DFT results

r2SCAN+rVV10 predicts that WF6 on the fluorinated (0001) surface of wurtzite ZnO, bridging F density 5.6 nm⁻² (undissociated, 0.92 molecules/nm²) (remark: the slab has an unscreened polarization field; at best metastable, as a reacted form is lower in r2SCAN+rVV10; a bond of the surface opens) has a shortest adsorbate–surface F–Zn distance of 2.08 Å, a shortest adsorbate–surface W–F distance of 1.97 Å and a largest Δr(W–F) upon adsorption of 0.172 Å.